First-principles data

Formula, System, Theory, Remark, Result
6-layer stack of BN in Ab Ca Ab Bc Ca Ab stacking, "bottom-up stacking notation, uppercase anions", rev-vdW-DF2 with spin-orbit coupling, not checked against measurements, "layer-resolved VBM weight (layer 6, numbered bottom to top) 0.00 %; M-valley conduction band edge E_c relative to the vacuum level on the upper side -1.606 eV; share of the CBM partial charge density in layer 1 from the bottom 0.00 %; share of the CBM partial charge density in layer 2 from the bottom 1 %; share of the CBM partial charge density in layer 3 from the bottom 6 %; share of the CBM partial charge density in layer 4 from the bottom 21 %"
interstitial B at the metastable form of the coincidence interface of C54 TiSi2(001) with N-terminated TiN(111), "interfacial area of 1.38 nm² per solute, 7:19 surface-cell matching, rotated 4.2°, strains of -3.1% and -3.6% applied to TiN, a the shortest and c the longest lattice axis", r²SCAN, "not checked against measurements; an idealized interface, with no sites tried inside the TiN; the clean interface may be only metastable", "segregation energy at the most stable site, relative to an interstitial site in bulk TiSi₂ (negative = favourable) -1.12 eV"
SiGe (F-43m) with Mg on 3.12% of the Si sites (7.3×10²⁰ cm⁻³), "ordered alloy, periodic array of neutral dopants, at the undoped r2SCAN lattice, no spin-orbit coupling", r²SCAN, not checked against measurements, spin magnetic moment at the Mg site 0.00 Bohr magnetons; magnetic moment on the ligands of Mg 0.04 Bohr magnetons
near-interface oxygen vacancy in the a-Al₂O₃/SnO(001) stack, "6.0 Å into the amorphous Al2O3 from interface 1, total charge +1, reaction: H in the O vacancy → the vacancy + H on a nearby anion", HSE06+D3(BJ), one path at one site in one model; not checked against measurements, forward reaction barrier 2.62 eV; reverse activation energy 0.29 eV; ΔE = E_final − E_initial 2.34 eV
initially clean rutile GeO₂(110) with 3.7 O atoms per nm² each replaced by 2 Br atoms, "reaction O(surface) + Br2(g) → 2 Br(surface) + 1/2 O2(g), A = 1.07 nm² per surface cell", r²SCAN+rVV10, "not checked against measurements; a rebuilt layer, which a real surface needn't reach; sensitive to the slab's thickness; this coverage is unstable against its neighbours, or a lower structure was missed", "avg. reaction energy, zero to current coverage 0.78 eV"
F-43m 3C-SiC with S impurities filling 3.12% of the C sites (N_S = 1.5×10²¹ cm⁻³), "periodically repeated neutral dopants, lattice constants fixed at the undoped r2SCAN values, no SOC", HSE06 on r²SCAN geometries, not checked against measurements, "shift of the valence band maximum on doping, referenced to the host atomic cores -0.113 eV; Bloch spectral weight of the VB edge 99 %; S character of the VBM 1.8 %; CBM energy of the doped crystal relative to the pristine CBM, after alignment at the host cores -0.245 eV; unfolded spectral weight of the conduction band minimum 99 %; CBM weight on S 3.0 %"
"amorphous mixed oxide of indium, gallium and zinc in the atomic proportions 1:1:4", "In atom (with a share of the trapped electrons; neighbours O at 2.16, 2.20, 2.29, 2.40 and 2.55 Å; nearest metal Zn at 2.65 Å; 5.23 Å from the defect) at interstitial H (charge -1; as a hydroxyl; nearest metals Ga at 2.4 Å, Ga at 2.6 Å, Ga at 2.6 Å, Zn at 2.7 Å and Zn at 2.8 Å)", HSE06 ΔSCF on r²SCAN geometries, "not checked against measurements; a learned potential made the glass; it may ionize in a larger cell; metals trap two of the electrons, and in HSE06 such forms are almost never as stable as charge +1; includes a lasting rearrangement of the glass; without the cell's charged background, about 0.2 eV higher per unit of positive charge", indium 3d core-level binding energy minus its mean value in the film without defects -0.88 eV
B on Si's site near the interface of Si3N4 on Si(001), 0.7 Å into the Si from interface 1, TASK, one site in one model; includes a wider rearrangement of the stack; the same calculation in HSE06 missed its lab check, +1/0 CTL with respect to the VBM of Si 0.13 eV; 0/-1 CTL with respect to the VBM of Si 0.15 eV
"amorphous mixed oxide of indium, gallium and zinc in the atomic proportions 3:1:1", metal with the most spin at an O vacancy holding one H (charge 0; with one electron trapped on metals), r²SCAN, not checked against measurements; a learned potential made the glass; this method's Ga and In couplings were 30 to 70% too small in two measured radicals; the isotropic part lacks core polarization; such forms are almost never the stable ones; most sites may ionize in a larger cell; some sites aren't minima in HSE06; some sites have a separate and much higher structure than the next lower charge's, "mean isotropic ⁶⁹Ga hyperfine coupling constant over 4 sites where that is Ga 2679 MHz; lowest ⁶⁹Ga Fermi-contact hyperfine coupling across 4 sites where that is Ga 1154 MHz; isotropic ⁶⁹Ga hyperfine coupling, highest of 4 sites where that is Ga 3606 MHz; variation (1σ) of the isotropic hyperfine coupling constant of the ⁶⁹Ga nucleus over 4 sites where that metal is Ga 1132 MHz"
reaction Mo(CH2CHCH2)Cp(CO)2* + O* → MoCp(CO)2* + CH2CH(CH2)O* on Mo(110) precovered with 9.1 O per nm², lateral cell area: 1.75 nm², r²SCAN+rVV10//rev-vdW-DF2, "the same calculation in rev-vdW-DF2 missed its lab check on clean surfaces' barriers; the barrier may be too high, as the path starts above the reactants' lowest state; the layer rearranges into a higher form than its reference, and a lower one may exist; the barrier may be too low, as DFT didn't follow the whole path; DFT didn't follow the whole path", activation barrier with respect to the separately adsorbed reactants 2.18 eV
"amorphous mixed oxide of indium, gallium and zinc in the atomic proportions 5:1:6", "Zn atom (bonded to 5 O; 3.65 Å from the defect) at interstitial H (charge -1; as a hydroxyl; nearest metals Zn at 2.2 Å, Zn at 2.4 Å, In at 2.5 Å, Zn at 2.7 Å and In at 2.7 Å)", HSE06 on r²SCAN geometries, "such values missed their lab check; a learned potential made the glass; it may ionize in a larger cell; metals trap two of the electrons, and in HSE06 such forms are almost never as stable as charge +1", zinc-67 quadrupolar coupling C_Q 25.2 MHz
pristine Ta(110), "surface Ta atom (bonded to 10 Ta, and to 2 Cl and Mo of the adsorbate; 0.2 Å above the adsorbate-free surface's top heavy atom; one of 2 alike) beside reacted MoCl5 (split into Mo (on Ta) and 5 × Cl (on Ta)), surface coverage 0.81 nm⁻²", r²SCAN ΔSCF on r²SCAN+rVV10 geometries, "its lab check passed, but had no case like this; other products may be lower", "Ta 4f7/2 binding energy (referenced to the Fermi level, calibrated to one measured line) 22.41 eV; Ta 4f7/2 binding energy shift relative to the substrate peak 0.84 eV; initial-state Ta 4f7/2 chemical shift referenced to the substrate signal 0.92 eV; final-state (screening) contribution to the Ta 4f7/2 binding energy shift from the substrate line -0.08 eV"
(404̄1) twin boundary in WC, -, PBEsol + SOC + Landauer transport, the same calculation in r2SCAN missed its lab check on pure metals' clean boundaries; a lower structure may exist, AR 9.17 fΩ m²; mean electron reflection probability 71.5 %; Landauer conductance divided by cross-sectional area 0.07801 ×10¹⁵ S/m²
cyclo[C(CH₃)(SiCl₃)CHCHCHCH]* → (MeCp)* + SiCl₃* on the Si-terminated HfSi(210) surface (axes b < c < a), -, harmonic transition-state theory on rev-vdW-DF2, this method missed its lab check on barriers, "log10 k_f(200 °C) in s⁻¹ 4.5; log10 k_f(300 °C) in s⁻¹ 6.1; log10 k_f(400 °C) in s⁻¹ 7.2; log₁₀(k_−1/s⁻¹), reverse step, per site with θ = 1 for each reacting adsorbate, T = 300 °C -14.5; log10 of the reaction probability per incident gas molecule at 300 °C -2.2"
pristine Ir(111), "N atom (in C2H5N; bonded to 2 C, and to 2 Ir of the surface) of the adsorbed product of the step NMe2* → MeN=CH2* + H* (earlier: NMe2 is adsorbed alone), surface coverage 0.98 nm⁻²", r²SCAN+rVV10, the product may have lower forms, d_N-C 1.46 angstrom; minimum N–Ir bond distance to the substrate 2.08 angstrom; largest N(adsorbate)–Ir(surface) bond distance 2.10 angstrom; height relative to the topmost heavy atom of the surface before adsorption 1.7 angstrom
gas-phase dissociative electron attachment e⁻ + MgCp(SiH3) → Mg(SiH3)⁻ + Cp, -, CCSD(T)//ωB97X-D3(BJ), not checked against measurements, 0 K thermochemical threshold energy 2.44 eV